Calculated properties

formula; symmetry; system; method; remark; classical barrier to electron trapping by the defect in charge state -1, from configuration-coordinate curves [eV]; Marcus barrier for conduction-band electron capture by the -1 charge state [eV]
monoclinic hafnia; P2_1/c; interstitial H next to interstitial H, net magnetization 1 μB (q = -1), 0 μB (q = -2), metastable geometry for q = -1; HSE; "one charge is never the lowest (negative U); it has rearranged away from the named sites; the pair isn't bound at some charges; the carrier changes its orbital on the way; such barriers missed their lab check, and real ones can be far lower"; 0.14; 0.18